At the HSE06 level, cesium trifluoromethanolate (space group P2$_{1}$/c, No. 14) shows an angle between the a and c axes of the conventional cell of 91.15 degrees.